DFT results

* W2TeO9 (Cmmm), +1.5% shear strain between [001] and [010]: PBE (remark: doubtful) orientationally averaged effective hole mass (harmonic average) 1.705 m_0
* Ba3Ti2SnO9 (Cmmm): r²SCAN a-axis length 5.714 angstrom, lattice parameter b 17.14 angstrom, unit cell dimension c 4.053 angstrom, volumetric mass density 6.446 g cm⁻³, mean nearest-neighbour distance 2.157 angstrom, distance from barium to the closest atom in its first coordination shell 2.776 angstrom
* Ca1 Nb2 O6 Pb1 (P4/mmm): PBEsol ΔEf -2.4 eV/atom
* ilmenite-type MnGeO3 (R-3): MS2 net magnetic moment μ 0.0 μB per atom
* Hf1 Pt1 S4 (P2/m): PBE+D3(BJ) B0 42 GPa
* Ni2 S2 Tl1 (I4/mmm): PBEsol DOS within ~0.2 eV of EF 0.937 states/eV per atom
* rutile tin dioxide (P4₂/mnm), +1.5% biaxial strain in the (110) plane, other dimensions held: rigid-ion Morse (force field) strain energy 8.958 meV/atom, average in-plane stress (σxx + σyy)/2 (tensile > 0) 7.675 GPa
* Hg1 Se1 Te1 Zn1 (R3m): MACE-MPA-0 (machine-learned potential) B0 41 GPa